Simulation summary

We ran DFT-PBEsol on CrMoIr<sub>2</sub> (space group P2/m, monoclinic) (same cell size and shape as CrFeIr<sub>2</sub>) and found that its N(E) within ~0.2 eV of E<sub>F</sub> is 0.695 states/eV per atom.